Computed values

compound & symmetry & theory & remark & energy of mixing from KS and KO in the P-62m structure [meV/atom] \\
\hline
K₃SO₂ & P3, no. 143 & SevenNet-l3i5 (machine-learned potential) & doubtful: the cell and its end members may not have kept one structure & -34.71 \\